Crystal & Case & Theory & Remark & Result \\
\hline
clean (110) facet of W & reaction Zr(NMe2)4 → Zr(NMe2)3* + NMe2* (Zr(NMe2)4 = tetrakis(dimethylamido)zirconium) at a full inhibitor layer of butanethiol (bound by BuSH → C4H9S* + ½ H2; 6.1 per nm²), 1.48 nm² periodic slab, gas held at 10 Pa & transition-state theory on rev-vdW-DF2//r2SCAN+rVV10 & not checked against measurements; a surface atom is drawn up, over an unknown barrier; from a constrained structure, not a true saddle; with estimated vibrations & log k (base 10, k in s⁻¹) for the surface reaction from the adsorbed state at 250 °C -74.8 \\
bare C54-TiSi$_2$(001) slab & reaction [C2H5O]* + MoCl5 → Cl* + [C2H5O]MoCl4 at a full inhibitor layer of ethanol (bound by EtOH → C2H5O* + H*; 5.1 per nm²), supercell area of 1.57 nm² & rev-vdW-DF2//r2SCAN+rVV10 & not checked against measurements; an unconfirmed saddle; the slab has a lower form & transition-state energy relative to the separated reactants -0.43 eV \\